Formula; Case; Theory; Remark; Binding energy to a neighbouring Ni vacancy (positive if they attract) [eV]; Barrier to hop into a neighbouring Ni vacancy [eV]
substitutional copper on an nickel site in a-Zr₆₁Ni₃₉; site-averaged; PBEsol on r2SCAN geometries; "not checked against measurements; a learned potential made the glass; only 2 sites gave a value; sites were chosen for an easy hop of the host's atom"; -0.09; 0.16